Calculated properties

Calculations on a Li–Mg defect pair (Li_Al–Mg_Al) in wurtzite aluminium nitride (charge 0, spin 3/2, about Cs symmetry, nucleus: N with 3 Al at 1.86 to 1.87 Å and 1 Li at 2.03 Å, 3.08 Å from the atom with the most spin) with HSE yield an a_iso(¹⁴N) of 5.72 MHz, a dipolar hyperfine coupling T of ¹⁴N (A∥ = A_iso + 2T) of 2.48 MHz, a ¹⁴N nuclear quadrupole coupling constant of 0.80 MHz, an asymmetry parameter of the electric-field-gradient (EFG) tensor of 0.04, a net unpaired spin inside the atomic Voronoi polyhedron of 0.196 electrons and a site-projected net spin of s character (PAW sphere) of 0.009 electrons.